First-principles data

## KMgO₁₂Pb₂V₃Zn [Cc]
r2SCAN+U results
volume: 13.9 Å³/atom

## Rh12Ag3In14 [P-3m1]
r2SCAN results
volume: 17.2 Å³/atom

## AlMg₃O₂ [P6₃/mmc]
r2SCAN results
volume: 12.4 Å³/atom

## Ir₂Rh [Pnma]
HSE06 results
volume: 13.8 Å³/atom